- a free-standing (010) film of 10 cation layers cut from β (C2/m) Ga2O3, indexed on a 12.2 × 3.0 × 5.8 Å cell, with 2 H2O taken up on each face per 69 Å² cell: r2SCAN+rVV10 (remark: not checked against measurements; sensitive to the arrangement of H) mean bond length of OH with 2 nearest-neighbour cations at the face of lower vacuum energy 1.94 Å, average Bader charge q(OH) at sites with 2 nearest-neighbour cations on the face of lower vacuum level -0.64 e